- Sr₂LaNbO₆ [C2/m, no. 12]: HSE06 ΔE_f -3.10 eV atom⁻¹
- In₂GaAlSbAs₂P [Cm, no. 8]: r2SCAN+D3(BJ) hole effective mass (harmonic mean over directions) 0.124 mₑ, energy of mixing ΔE_mix (reference states: In₂GaAlAs₃P and In₂GaAlSb₃P, both in space group Cm) 21.88 meV/atom
- LaPdNiP₂ [I-4m2, no. 119]: PBEsol (remark: without LO-TO splitting) highest Γ-point phonon frequency 346 cm⁻¹
- ZrNi₂In [Fm-3m, no. 225], on the lattice of TiNi2In: r2SCAN (remark: without LO-TO splitting) highest Γ-point phonon frequency 242 cm⁻¹
- ZrTaNb₂ [Fm-3m, no. 225]: PBEsol elastic constant C44 25.02 GPa, free-carrier plasma energy averaged over all directions 7.946 eV, direction-averaged ρλ 4.219 10⁻¹⁶ Ω m², ν_H 0.410, polycrystalline P-wave velocity 4.432 km s⁻¹, polycrystalline transverse sound velocity 1.731 km s⁻¹
- CsRbNa2Se2 [P4mm]: r2SCAN average volume per atom 32.4 Å3/atom
- HgPb₃Se₄ [P-43m, no. 215]: r2SCAN (remark: doubtful: the cell and its end members may not have kept one structure) energy of mixing ΔE_mix (reference states: HgSe and PbSe, both in space group F-43m) 31.91 meV/atom
- Al₄N₃P [P3m1, no. 156], at 3 GPa: HSE06 calculated electronic band gap 0.00 eV